Calculated properties

r2SCAN molecular dynamics run on surface obtained by adding 10.6 Cl atoms per nm² to bare W(110), recoil ejection of Cl from the surface, 0.85 nm² slab at 0 K, outermost Cl with 1 bond to substrate W, launched at 3.765 eV along the outward normal, single run (remark: the fragment may still share charge with the slab where its flight was stopped) finished: spin moment inside the atomic spheres of the chlorine at 13.37 fs = 0.00 μ_B, spin moment inside the atomic spheres of the chlorine at 25.01 fs = 0.00 μ_B, spin moment inside the atomic spheres of the chlorine at 41.28 fs = 0.00 μ_B, spin moment inside the atomic spheres of the chlorine at 57.19 fs = 0.00 μ_B, spin moment inside the atomic spheres of the chlorine at 79.39 fs = 0.00 μ_B, spin moment inside the atomic spheres of the chlorine at 104.7 fs = 0.36 μ_B
r2SCAN molecular dynamics run on initially bare TiN(100), then modified (N replaced by 3 Cl: 2.8 per nm²), recoil ejection of Cl from the surface, kick along the outward normal to the Cl atom, which has 2 Cl-Ti bonds to the surface and is outermost, 0.71 nm² cell at 0 K, one trajectory after a recoil of 6.832 eV (remark: the fragment may still share charge with the slab where its flight was stopped) finished: spin moment inside the atomic spheres of the chlorine at 8.76 fs = 0.00 μ_B, spin moment inside the atomic spheres of the chlorine at 18.16 fs = 0.00 μ_B, spin moment inside the atomic spheres of the chlorine at 26.5 fs = 0.00 μ_B, spin moment inside the atomic spheres of the chlorine at 37.27 fs = 0.00 μ_B, spin moment inside the atomic spheres of the chlorine at 48.99 fs = 0.00 μ_B, spin moment inside the atomic spheres of the chlorine at 61.76 fs = 0.11 μ_B
r2SCAN molecular dynamics run on Cu(100), with half a layer of Cl in fourfold hollows (c(2×2)), recoil ejection of Cl from the surface, 3.755 eV Cl recoil perpendicular to and away from the surface, outermost site, 4 Cl–Cu surface bonds, cell area 1.01 nm², 0 K, one run (remark: the fragment may still share charge with the slab where its flight was stopped) finished: spin moment inside the atomic spheres of the chlorine at 13.28 fs = 0.00 μ_B, spin moment inside the atomic spheres of the chlorine at 24.74 fs = 0.00 μ_B, spin moment inside the atomic spheres of the chlorine at 40.91 fs = 0.00 μ_B, spin moment inside the atomic spheres of the chlorine at 60.56 fs = 0.00 μ_B, spin moment inside the atomic spheres of the chlorine at 79.95 fs = 0.28 μ_B, spin moment inside the atomic spheres of the chlorine at 106.24 fs = 0.36 μ_B